Simulation summary

beta-silicon nitride, +0.75% shear strain between [11-20] and [1-100] by DFT-PBE → directionally averaged hole effective mass (harmonic mean) 1.043 mₑ, E_strain 0.205 meV per atom, shear stress τ 0.837 GPa
AgSbOS [P3m1] by DFT-PBEsol → directionally averaged hole effective mass (harmonic mean) 0.766 mₑ
CsRbGe2Cl6 [#123] by DFT-PBE → directionally averaged hole effective mass (harmonic mean) 0.068 mₑ
BaSrScTaO6 [#131] by PW91 (remark: doubtful) → directionally averaged hole effective mass (harmonic mean) 1.270 mₑ